Calculated properties

When the band of the Ge-O stretch of O bonded to Ge and Si (mixed with the Si-O stretch of O bonded to Ge and Si; one mode per cell) at the reacting site after the step O-H* + SiMe3(NMe2) → O-SiMe3* + HNMe2 on Ge(100)-(2×1), with one OH and one H on each dimer, and every OH on the same side of the row (1.3 nm² cell) is calculated with r2SCAN+rVV10 (remark: not checked against measurements; the product may have lower forms), the infrared intensity (per cell, field normal to the surface) is 2.5 km/mol.
When an O atom (bonded to 2 In and 2 Zn; 2.51 Å from the defect) at an O vacancy with one H 2.4 Å away (charge -1; as H on metal; the missing O was bonded to 2 In, 1 Ga and 1 Zn; the metals nearest to the vacant site are In at 1.5 Å, In at 1.8 Å, Zn at 2.6 Å, Ga at 2.9 Å and Zn at 3.7 Å) in In-Ga-Zn oxide (amorphous, 5:1:3 metal atomic ratio) is calculated with r2SCAN (remark: such values missed their lab check; a learned potential made the glass; it may ionize in a larger cell; metals trap two of the electrons, and in HSE06 such forms are almost never as stable as charge +1), the quadrupole coupling C_Q of ¹⁷O is 1.93 MHz and the field-gradient asymmetry η is 0.30.